formula & symmetry & functional & result \\
\hline
yttrium rhodium selenide Y$_{4}$RhSe$_{3}$ & Cmmm & r2SCAN & nearest neighbours (Y–Rh) 2.75 Å; nearest neighbours (Y–Se) 2.89 Å \\
rubidium silver barium bromide RbAgBaBr$_{4}$ & P2$_{1}$/m & r2SCAN+rVV10 & nearest neighbours (Ag–Br) 2.59 Å; nearest neighbours (Ba–Br) 3.24 Å; nearest neighbours (Rb–Br) 3.35 Å \\
strontium manganese platinum germanide Sr$_{2}$MnPt$_{4}$Ge$_{3}$ & P$\bar{4}$m2 & r2SCAN & nearest neighbours (Pt–Ge) 2.50 Å; nearest neighbours (Mn–Pt) 2.57 Å; nearest neighbours (Sr–Pt) 3.34 Å \\
yttrium nickel zinc germanide Y$_{2}$Ni$_{3}$ZnGe$_{4}$ & P$\bar{4}$m2 & r2SCAN & nearest neighbours (Ni–Ge) 2.32 Å; nearest neighbours (Zn–Ge) 2.47 Å; nearest neighbours (Y–Ge) 3.07 Å \\
CaRh3Cu2 & P6/mmm & r2SCAN & nearest neighbours (Rh–Cu) 2.54 Å; nearest neighbours (Ca–Cu) 3.01 Å \\
intermetallic Sr$_{4}$Mg$_{3}$Ir$_{2}$ & C2/m & r2SCAN & nearest neighbours (Mg–Ir) 2.66 Å; nearest neighbours (Sr–Ir) 3.07 Å \\
Ag3ZnAl6 & P-3m1 & r2SCAN & nearest neighbours (Zn–Al) 2.74 Å; nearest neighbours (Ag–Al) 2.78 Å \\
SrPoO$_{3}$ & P2$_{1}$/c & r2SCAN & nearest neighbours (Po–O) 2.00 Å; nearest neighbours (Sr–O) 2.52 Å \\
strontium protactinium phosphide Sr$_{2}$PaP$_{3}$ & C2/m & r2SCAN+rVV10 & nearest neighbours (Pa–P) 2.78 Å; nearest neighbours (Sr–P) 2.97 Å \\
Au6SnGe2 & C2/m & r2SCAN & nearest neighbours (Au–Ge) 2.60 Å; nearest neighbours (Au–Sn) 2.76 Å \\
CaHI2 & C2/m & r2SCAN+rVV10 & nearest neighbours (H–H) 0.74 Å; nearest neighbours (H–I) 3.04 Å; nearest neighbours (Ca–I) 3.13 Å \\
Ba$_{3}$O$_{2}$At$_{2}$ & C2/m & r2SCAN+rVV10 & nearest neighbours (Ba–O) 2.50 Å; nearest neighbours (Ba–At) 3.56 Å \\
yttrium germanide YGe$_{3}$ & Cmcm & r2SCAN & nearest neighbours (Ge–Ge) 2.47 Å; nearest neighbours (Y–Ge) 2.97 Å \\
C$_{3}$H$_{7}$MnNO$_{6}$ & Pna2$_{1}$ & r2SCAN+U+rVV10 & nearest neighbours (N–H) 1.02 Å; nearest neighbours (H–C) 1.10 Å; nearest neighbours (C–O) 1.25 Å; nearest neighbours (Mn–O) 2.17 Å \\
Cs$_{2}$CoTeO$_{6}$ & C2/m & r2SCAN+U & nearest neighbours (Co–O) 1.90 Å; nearest neighbours (Te–O) 1.93 Å; nearest neighbours (Cs–O) 3.21 Å \\
yttrium tin sulfide Y$_{6}$SnS$_{4}$ & Cmcm & r2SCAN & nearest neighbours (Y–S) 2.68 Å; nearest neighbours (Y–Sn) 3.05 Å \\
lithium silver fluoride LiAg$_{3}$F$_{4}$ & Pmn2$_{1}$ & r2SCAN & nearest neighbours (Li–F) 1.83 Å; nearest neighbours (Ag–F) 2.27 Å \\
intermetallic Mg$_{8}$IrAu$_{2}$ & C2/m & r2SCAN & nearest neighbours (Mg–Ir) 2.66 Å; nearest neighbours (Mg–Au) 2.75 Å \\
cesium thallium vanadium bromide Cs$_{3}$TlV$_{2}$Br$_{9}$ & C2/m & r2SCAN+U+rVV10 & nearest neighbours (V–Br) 2.53 Å; nearest neighbours (Tl–Br) 3.07 Å; nearest neighbours (Cs–Br) 3.79 Å \\
NiRh4ZnAl2 & P4/mmm & r2SCAN & nearest neighbours (Ni–Rh) 2.56 Å; nearest neighbours (Rh–Al) 2.56 Å; nearest neighbours (Rh–Zn) 2.58 Å \\
intermetallic Ca$_{2}$Au & C2/m & r2SCAN & nearest neighbours (Au–Au) 2.95 Å; nearest neighbours (Ca–Au) 2.99 Å \\
intermetallic Zr$_{5}$TaRu$_{4}$ & P4/mmm & r2SCAN & nearest neighbours (Zr–Ru) 2.81 Å; nearest neighbours (Zr–Ta) 2.99 Å \\
intermetallic LaYAgSn & F$\bar{4}$3m & r2SCAN & nearest neighbours (La–Sn) 3.29 Å; nearest neighbours (Y–Ag) 3.29 Å \\
dysprosium neptunium nitride Dy$_{2}$NpN$_{4}$ & Pbam & r2SCAN & nearest neighbours (Np–N) 2.02 Å; nearest neighbours (Dy–N) 2.33 Å \\
intermetallic CaMg$_{2}$Pd$_{2}$Sn$_{2}$ & R$\bar{3}$m & r2SCAN & nearest neighbours (Mg–Pd) 2.72 Å; nearest neighbours (Pd–Sn) 2.73 Å; nearest neighbours (Ca–Sn) 3.28 Å \\
intermetallic Ta$_{6}$MnGa$_{2}$ & P$\bar{6}$2m & r2SCAN & nearest neighbours (Ta–Mn) 2.47 Å; nearest neighbours (Ta–Ga) 2.74 Å \\
Rb$_{2}$NaAsBr$_{6}$ & P2$_{1}$/c & r2SCAN+rVV10 & nearest neighbours (As–Br) 2.65 Å; nearest neighbours (Na–Br) 2.88 Å; nearest neighbours (Rb–Br) 3.40 Å \\
manganese iron rhodium arsenide Mn$_{3}$Fe$_{2}$RhAs$_{3}$ & Amm2 & r2SCAN & nearest neighbours (Fe–As) 2.38 Å; nearest neighbours (Rh–As) 2.43 Å; nearest neighbours (Mn–As) 2.51 Å \\
intermetallic Eu$_{2}$NiPdGa$_{4}$ & Amm2 & r2SCAN & nearest neighbours (Ni–Ga) 2.42 Å; nearest neighbours (Pd–Ga) 2.59 Å; nearest neighbours (Eu–Ni) 2.92 Å; nearest neighbours (Eu–Pd) 2.96 Å \\
C5H5ClCuN3O2 & P21/c & r2SCAN+rVV10 & nearest neighbours (N–H) 1.01 Å; nearest neighbours (C–H) 1.08 Å; nearest neighbours (O–N) 1.23 Å; nearest neighbours (C–N) 1.33 Å; nearest neighbours (C–C) 1.36 Å; nearest neighbours (Cu–N) 1.95 Å \\
ScAsO3 & R3m & r2SCAN & nearest neighbours (As–O) 1.81 Å; nearest neighbours (Sc–O) 2.02 Å \\
calcium silver gallium germanide Ca$_{3}$AgGa$_{3}$Ge$_{2}$ & P$\bar{6}$2m & r2SCAN & nearest neighbours (Ga–Ge) 2.72 Å; nearest neighbours (Ag–Ga) 2.79 Å; nearest neighbours (Ca–Ag) 2.99 Å \\